tetragonal Co-Ag-Al compound CoAg6Al (P4/mmm), under biaxial strain of +2.25% in the (001) plane
functional: PBEsol+DMFT
highest long-lived on-site d-electron moment in the paramagnetic (PM) phase: 1.773 μB
largest instantaneous d-electron local moment: 1.907 μB

Ir4Co (R-3m)
functional: PBEsol+DMFT
highest long-lived on-site d-electron moment in the paramagnetic (PM) phase: 0.825 μB
largest instantaneous d-electron local moment: 1.676 μB
quasiparticle mass renormalisation: 1.530

rhombohedral technetium fluoride (TcF6) (R-3), at a pressure of 2 GPa
functional: PBEsol+DMFT
highest long-lived on-site d-electron moment in the paramagnetic (PM) phase: 0.864 μB
largest instantaneous d-electron local moment: 1.651 μB

tetragonal V-Co-Pt compound VCo2Pt (P4/mmm)
functional: PBEsol+DMFT
highest long-lived on-site d-electron moment in the paramagnetic (PM) phase: 0.340 μB
largest instantaneous d-electron local moment: 1.896 μB
quasiparticle mass renormalisation: 1.619

trigonal titanium tantalum cadmium carbide (Ti3TaCd2C2) (P3m1)
functional: PBEsol+DMFT
highest long-lived on-site d-electron moment in the paramagnetic (PM) phase: 0.125 μB
largest instantaneous d-electron local moment: 1.578 μB
quasiparticle mass renormalisation: 1.098

tetragonal manganese cobalt copper telluride (MnCoCu2Te4) (P-42m)
functional: PBEsol+DMFT
highest long-lived on-site d-electron moment in the paramagnetic (PM) phase: 3.482 μB
largest instantaneous d-electron local moment: 3.671 μB

FeCo2Pd (P3m1)
functional: PBEsol+DMFT
highest long-lived on-site d-electron moment in the paramagnetic (PM) phase: 2.228 μB
largest instantaneous d-electron local moment: 2.607 μB

orthorhombic titanium iron germanide (TiFe6Ge6) (Immm)
functional: PBEsol+DMFT
highest long-lived on-site d-electron moment in the paramagnetic (PM) phase: 1.229 μB
largest instantaneous d-electron local moment: 2.042 μB
quasiparticle mass renormalisation: 2.792

Fe7Ni (I4/mmm)
functional: PBEsol+DMFT
highest long-lived on-site d-electron moment in the paramagnetic (PM) phase: 1.838 μB
largest instantaneous d-electron local moment: 2.377 μB

L12 Ni3Pt, under +1.2% shear between [110] and [001]
functional: PBEsol+DMFT
highest long-lived on-site d-electron moment in the paramagnetic (PM) phase: 0.333 μB
largest instantaneous d-electron local moment: 1.057 μB
quasiparticle mass renormalisation: 2.018

rhombohedral B3N2VZr4 (R-3m)
functional: PBEsol+DMFT
highest long-lived on-site d-electron moment in the paramagnetic (PM) phase: 0.081 μB
largest instantaneous d-electron local moment: 1.657 μB
quasiparticle mass renormalisation: 1.046

orthorhombic lead copper oxide (PbCu2O3) (Cmmm)
functional: PBEsol+DMFT
highest long-lived on-site d-electron moment in the paramagnetic (PM) phase: 0.784 μB
largest instantaneous d-electron local moment: 0.920 μB

SbNiF6 (R-3), at 3 GPa
functional: PBEsol+DMFT
highest long-lived on-site d-electron moment in the paramagnetic (PM) phase: 1.899 μB
largest instantaneous d-electron local moment: 1.931 μB

Ir3RhPt2 (P3m1)
functional: PBEsol+DMFT
remark: doubtful: the result may have an error that comes from the set-up or the analysis
highest long-lived on-site d-electron moment in the paramagnetic (PM) phase: 0.217 μB
largest instantaneous d-electron local moment: 1.312 μB
quasiparticle mass renormalisation: 1.064

tetragonal Zr-Pd-Hg compound ZrPdHg2 (P4/mmm)
functional: PBEsol+DMFT
highest long-lived on-site d-electron moment in the paramagnetic (PM) phase: 0.018 μB
largest instantaneous d-electron local moment: 0.703 μB
quasiparticle mass renormalisation: 1.006

CrB (P63/mmc)
functional: PBEsol+DMFT
highest long-lived on-site d-electron moment in the paramagnetic (PM) phase: 0.344 μB
largest instantaneous d-electron local moment: 1.933 μB
quasiparticle mass renormalisation: 1.395

V (Im-3m), -1% biaxial strain in the (111) plane
functional: PBEsol+DMFT
highest long-lived on-site d-electron moment in the paramagnetic (PM) phase: 0.314 μB
largest instantaneous d-electron local moment: 1.926 μB
quasiparticle mass renormalisation: 1.340

hexagonal barium strontium ruthenium oxide (BaSrRu2O6) (P63/mmc), at a pressure of 4 GPa
functional: PBEsol+DMFT
highest long-lived on-site d-electron moment in the paramagnetic (PM) phase: 0.658 μB
largest instantaneous d-electron local moment: 1.645 μB
quasiparticle mass renormalisation: 1.731

cubic Ta-Ti-Mn-Ga compound Ta3TiMn8Ga4 (Pm-3m), at the lattice parameters of Ta3TiMn8Al4
functional: PBEsol+DMFT
highest long-lived on-site d-electron moment in the paramagnetic (PM) phase: 1.098 μB
largest instantaneous d-electron local moment: 2.199 μB
quasiparticle mass renormalisation: 2.279

tetragonal manganese cobalt indium nitride (Mn2CoInN) (P4/mmm), under biaxial strain of -2% in the (001) plane
functional: PBEsol+DMFT
highest long-lived on-site d-electron moment in the paramagnetic (PM) phase: 1.882 μB
largest instantaneous d-electron local moment: 2.590 μB

tetragonal manganese cobalt germanide (MnCo4Ge6) (I-42m)
functional: PBEsol+DMFT
highest long-lived on-site d-electron moment in the paramagnetic (PM) phase: 3.953 μB
largest instantaneous d-electron local moment: 4.040 μB

Pr2MnIr2 (C2/m)
functional: PBEsol+DMFT
highest long-lived on-site d-electron moment in the paramagnetic (PM) phase: 3.504 μB
largest instantaneous d-electron local moment: 3.672 μB

CuZn2P2O8 (P-1), -1.2% biaxial strain in the (100) plane
functional: PBEsol+DMFT
highest long-lived on-site d-electron moment in the paramagnetic (PM) phase: 0.874 μB
largest instantaneous d-electron local moment: 0.943 μB

trigonal NbS2Se2Sn (P-3m1), under biaxial strain of -0.5% in the (0001) plane
functional: PBEsol+DMFT
highest long-lived on-site d-electron moment in the paramagnetic (PM) phase: 0.194 μB
largest instantaneous d-electron local moment: 1.711 μB
quasiparticle mass renormalisation: 1.149

cubic Mg-La-Ru compound MgLa3Ru (Pm-3m), under biaxial strain of -0.5% in the (001) plane
functional: PBEsol+DMFT
highest long-lived on-site d-electron moment in the paramagnetic (PM) phase: 0.016 μB
largest instantaneous d-electron local moment: 1.446 μB
quasiparticle mass renormalisation: 1.014

α-MnMoO4-type CrO4V, at a pressure of 4.5 GPa
functional: PBEsol+DMFT
highest long-lived on-site d-electron moment in the paramagnetic (PM) phase: 2.854 μB
largest instantaneous d-electron local moment: 3.019 μB

tetragonal Mn-Cu-Ga compound Mn2CuGa (P4/mmm)
functional: PBEsol+DMFT
highest long-lived on-site d-electron moment in the paramagnetic (PM) phase: 2.902 μB
largest instantaneous d-electron local moment: 3.220 μB

trigonal Ni-Ag-Al compound NiAg4Al5 (P3m1), under biaxial strain of -3% in the (0001) plane
functional: PBEsol+DMFT
highest long-lived on-site d-electron moment in the paramagnetic (PM) phase: 0.056 μB
largest instantaneous d-electron local moment: 0.944 μB
quasiparticle mass renormalisation: 1.053

rhombohedral vanadium tungsten tantalum carbide (VWTa2C4) (R-3m)
functional: PBEsol+DMFT
highest long-lived on-site d-electron moment in the paramagnetic (PM) phase: 0.189 μB
largest instantaneous d-electron local moment: 1.774 μB
quasiparticle mass renormalisation: 1.099

LaNiNb2O7F (P4/mmm)
functional: PBEsol+DMFT
highest long-lived on-site d-electron moment in the paramagnetic (PM) phase: 1.916 μB
largest instantaneous d-electron local moment: 1.944 μB

rhombohedral magnesium vanadium chloride (MgVCl6) (R-3)
functional: PBEsol+DMFT
highest long-lived on-site d-electron moment in the paramagnetic (PM) phase: 1.090 μB
largest instantaneous d-electron local moment: 1.701 μB

tetragonal AlFe2GaIr2Ti2 (P-4m2)
functional: PBEsol+DMFT
highest long-lived on-site d-electron moment in the paramagnetic (PM) phase: 0.051 μB
largest instantaneous d-electron local moment: 1.659 μB